{"formula": "reaction Mo(N(CH3)2)2* → Mo(N(CH3)2)* + N(CH3)2* on Si-terminated Mo3Si(110)", "xc": "optB88-vdW//rev-vdW-DF2", "remark": "the same calculation in rev-vdW-DF2 missed its lab check", "forward activation barrier from the adsorbed reactant [eV]": 0.66}